| Formula | Space group | System | Functional | Remark | Electron work function [eV] |
|---|---|---|---|---|---|
| TiNiAl6 | C2/m | (010) surface, 3.9 Å film | DFT (LDA) | doubtful | 4.16 |
| MnAg3S4 | I-42m | (100) surface, 14.0 Å film | TASK | - | 5.93 |
| tetragonal NiNb$_2$ | I4/mcm | (1 0 0) slab, 12.3 Å thin film | HISS | - | 3.55 |
| hexagonal Al$_3$NiPt$_2$Hf$_3$ | P$\bar{6}$2m | (10$\bar{1}$0) slab, 12.2 Å thin film | optPBE-vdW | - | 4.25 |
| AlZnAuSc | - | (110) slab, thickness: approx. 9 Å | DFT-HSE06 | - | 4.18 |
| Mg$_2$BaGe$_2$ | - | (100) slab, thickness ≈ 9 Å, Zn substituted for the outermost Mg | vdW-DF3-opt2 | - | 3.66 |
| tetragonal Ag$_4$Si | P$\bar{4}$2$_1$c | (1 1 0) slab, 7.7 Å thin film | DFT-PBEsol | - | 4.34 |
| monoclinic niobium diphosphide | C2/m | (0 1 0) slab, 9.7 Å thin film | vdW-DF3-opt2 | doubtful | 4.75 |
| tetragonal Pd$_3$Co | I4/mmm | (1 0 0) slab, 5.7 Å thin film | DFT (LDA) | - | 5.25 |
| L12 Ni$_3$Pt | - | (3 1 1) slab, 6.5 Å thin film | DFT-PBEsol | - | 5.03 |
| TiW2NbO8 | Cmm2 | (010) surface, 10.3 Å film | r2SCAN+SOC | - | 4.07 |
| tetragonal Pd$_3$W | I4/mmm | (1 0 0) slab, 5.8 Å thin film | TM | - | 4.81 |